First-principles data

GeSi<sub>2</sub>N<sub>4</sub> (space group #122) by HSE => computed widest gap in the density of states around E<sub>F</sub> 4.662 eV, computed HOMO-LUMO gap 4.662 eV
Al<sub>4</sub>NiRhRu<sub>2</sub> (space group #65) by GGA-PBE => near-Fermi-level density of states (DOS, window half-width ≈ 0.4 eV) 0.380 states/eV per atom
CaF2-type CoSi<sub>2</sub>, (110)-oriented surface, film 3.8 angstroms in thickness by GGA-PBE => mean nearest-neighbour (NN) spacing 2.287 Å, film thickness (nucleus to nucleus) 2.059 Å, shortest nearest-neighbor distance 2.287 Å
Lu2Pd2Pb (space group P4/mbm), (100) surface, 3.8 Å film by GGA-PBEsol => near-Fermi-level density of states (DOS, window half-width ≈ 0.2 eV) 0.643 states/eV per atom
Cu<sub>2</sub>CoTi (space group #47), (110)-oriented surface, film 8.7 angstroms in thickness by revPBE (remark: doubtful) => work function Φ 4.24 eV
AlSb<sub>2</sub>BiTe<sub>5</sub> (space group #156) by DFT-LDA (remark: doubtful: the average over energy may be far from the value at the Fermi level itself, and can even change the other way) => near-Fermi-level density of states (DOS, window half-width ≈ 0.4 eV) 0.322 states/eV per atom
rutile SnO<sub>2</sub>, neutral tin monovacancy (V<sub>Sn</sub>), supercell size: 24 atoms, chemical potential limit: O-rich by PBE+D3(BJ) (remark: doubtful: it includes the strain energy of another functional's geometry) => E<sub>form</sub> 7.04 eV
Li6MgF8 (space group Fm-3m), neutral F vacancy (5-fold site), 30-atom cell by r²SCAN+rVV10 => total magnetization of the cell 1 Bohr magnetons, maximum site-projected spin moment 0.067 Bohr magnetons